First-principles data

the reaction TaF5* + Al* → TaF4* + AlF* on Al-terminated Al3Ta(110) was studied in RPBE//rev-vdW-DF2, where its transition-state energy relative to the separately adsorbed reactants equals 0.54 eV. the reaction NiCl2* + Al* → AlCl* + NiCl* on Al/Ni-terminated NiAl(110) was studied in rev-vdW-DF2 (remark: this method missed its lab check; a lower minimum lies just before the saddle), where its transition-state energy relative to the separately adsorbed reactants equals 0.08 eV.